First-principles data

BEEF-vdW run on Sr5SeS3Te (Cm, No. 8) finished: hole effective mass m_h* harmonically averaged over directions = 0.534 m₀, energy of mixing ΔE_mix (reference states: Sr5Se4Te and Sr5S4Te, both in space group I4/m) = 3.488 meV atom⁻¹